Task: estimate the r2SCAN+rVV10 result for ordered Cs0.5Rb1.5MgI4 (Pm).
Answer: net magnetization 0.00 μ_B/atom

Task: estimate the HSE06 result for Ba2Si3O8 (P2_1).
Answer: calculated minimum direct band gap 6.28 eV

Task: estimate the r2SCAN result for ZrTiNb2O6N2 (P-1).
Answer: formation energy per atom -2.74 eV atom⁻¹

Q: What does vdW-DF3-opt2 give for CaNd2Te8Se2 (P-4m2)?
A: The average volume per atom is 30.3 A^3/atom.